[DFT-HSE06] Mo₂TiN₄ [Pnnm]: computed band gap = 0.00 eV
[DFT-r2SCAN] BeGa2SiN4 [I-4]: net magnetic moment = 0.00 μB per atom
[r²SCAN+U] WHfMn₂O₆ [P1]: computed band gap = 1.82 eV
[DFT-r2SCAN] NiCdMg₃Ca₂S₇ [R3m]: lead of parallel spins over the best other order = -7.9 meV per magnetic atom
[DFT-HSE06] Rb2YSbS4 [R-3m]: computed least direct gap = 2.22 eV
[DFT-r2SCAN] Na₂Mg₆C₇O₂₁ [P3̄c1], species: CO2, start: crystal (remark: the crystal is unstable): energy to give off CO2 = 1.15 eV per molecule
[DFT-r2SCAN] Au₆Ti [P6₃/m]: volume = 17.2 Å³ per atom
[DFT-r2SCAN] PtHg [P4/mmm], (111) surface: work function = 4.49 eV
[DFT-r2SCAN] Na₃K₂B₃ [P4mm]: density = 1.15 g/cm³, energy above competing phases = 36 meV/atom, cohesive energy = 2.96 eV/atom, states at Fermi level = 0.38 per eV per atom
[HSE06 fit to orders] V₃O₄ [I4₁md], transition: Néel: mean-field Néel temperature by the fit to orders in HSE06 = 655 K, Curie-Weiss temperature by the fit to orders in HSE06 = -214 K, magnon bandwidth by the fit to orders in HSE06 = 201 meV, magnon speed by the fit to orders in HSE06 = 10.4 km/s
[DFT-r2SCAN] BC₃N [R3m]: volume = 5.8 Å³ per atom
[r²SCAN+U] V₂MgO₄ [I4₁/a]: computed least direct gap = 1.57 eV